Simulation summary

Calculations on VMo<sub>2</sub>C<sub>2</sub> [R-3m] with r2SCAN yield a resistivity from phonons at 300 K (in the basal plane) of 24.49 μΩ cm, a resistivity from phonons at 300 K (along c) of 50.34 μΩ cm, an electron-phonon coupling constant λ of 0.694 and an electrons' mean free path at 300 K of 3.360 nm.
With r2SCAN, we obtain for GaB<sub>4</sub>As<sub>4</sub>Sb [I-4] a density of 5.510 g/cm³, a mean distance to the nearest neighbour of 2.141 Å, a lattice constant a of 7.970 Å, a lattice constant c of 5.071 Å and a mean distance from As to its 3 nearest neighbours of 2.097 Å.